elementary step MoO2Cl2* → MoO2Cl* + Cl* on C2H5-covered Mo(110) with 3.6 preadsorbed C2H5 per nm², supercell area of 1.12 nm²
functional: r2SCAN+rVV10//rev-vdW-DF2
remark: the same calculation in rev-vdW-DF2 missed its lab check on clean surfaces' barriers; it may split as it lands; no saddle, and the path may rise further
barrier along the proposed path, relative to the adsorbed reactant: 0.16 eV